Computed values

Formula  Symmetry  System  Method  DMFT average long-lived local moment per Mn atom [Bohr magnetons]
monoclinic CaMn2Cl6  C2/m, No. 12  double counting: following, kelvin: 600  PBEsol+DMFT at 600 K  4.9